{"compound": "solid Ru(C5Me5)(C10H11) (C10H11 has SMILES [CH2-]C(C)=Cc1ccccc1)", "system": "molecular crystal, SG P21/c, 4 f.u./primitive cell", "method": "r2SCAN-D4//rev-vdW-DF2", "remark": "the same calculation in rev-vdW-DF2 missed its lab check on differences between like compounds", "static energy of sublimation ΔE_sub, phonons and molecular vibrations excluded [kJ mol⁻¹]": 107.2, "sublimation enthalpy at 298 K from the static energy with a −2RT correction [kJ mol⁻¹]": 102.2, "D4 dispersion correction to the static sublimation energy [kJ mol⁻¹]": 75.5}